AgLuMgTe3 (P63mc, no. 186), temperature: 600, bands: hse06, carriers: electrons, doping: 19
functional: strained cells' levels (r2SCAN, without spin-orbit coupling)
electrons' deformation potential: 0.8 eV

LiPdGa (P-3m1), (10-10) surface
functional: DFT-r2SCAN
surface energy: 0.98 J/m²

Li2Sn2S3 (C2/m)
functional: r2SCAN+rVV10
formation energy: -0.90 eV per atom

Mg2N3Ta (C2/m, no. 12)
functional: DFT-r2SCAN
bulk modulus: 200 GPa

Al7Hf3Si2 (I-4m2, no. 119), (118)-oriented surface
functional: DFT-r2SCAN
surface energy: 1.63 J/m²

As4LiMgY3 (P2/m, no. 10), (113)-oriented surface
functional: r2SCAN+rVV10
surface energy: 0.87 J/m²

Li2Lu2N7Y4 (R-3m, no. 166)
functional: DFT-r2SCAN
net magnetic moment: 0.00 μB per atom

BBeCN3 (P1, no. 1)
functional: the Bethe-Salpeter equation (on r2SCAN's bands)
binding energy of the lowest singlet exciton by the Bethe-Salpeter equation: 0.433 eV
height of the first bright exciton above the lowest singlet: 0.000 meV
separation of the lowest singlet from the first that isn't dark: 0.000 meV
total oscillator strength of the first bright exciton: 3.14 per nm³
best-polarised oscillator strength of the first bright exciton: 9.4 per nm³
height of the lowest singlet exciton above the lowest triplet: 111.7 meV

O3TiV (R3c, no. 161)
functional: r2SCAN+U with independent particles and r2SCAN+U's gap
spread of the onset of absorption between polarisations: 0.00 eV
electronic permittivity by independent particles: 10.74
absorption coefficient at 589 nm: 47.90 per μm
limiting solar efficiency of a film 30 nm thick: 14.0 %

CuAsTeSe (Pnma)
functional: r2SCAN+rVV10
shear modulus: 23 GPa
Young's modulus: 58 GPa

C18Fe12Y11 (I-43m, no. 217)
functional: DFT-r2SCAN
remark: the magnetic order is undecided
net magnetic moment: 0.02 μB per atom

K2Na2ScIn3O8 (R-3m)
functional: DFT-r2SCAN
calculated band gap: 3.10 eV